First-principles data

At the r²SCAN+rVV10 level, hexagonal NH$_4$In(C$_2$O$_4$)$_2$·2H$_2$O (P6$_2$22, hexagonal) shows a mean Bader charge on nitrogen atoms of -1.19 e, a mean Bader charge on hydrogen atoms of 0.57 e, a mean Bader charge on indium atoms of 2.08 e, a mean Bader charge on carbon atoms of 1.75 e and a mean Bader charge on oxygen atoms of -1.24 e.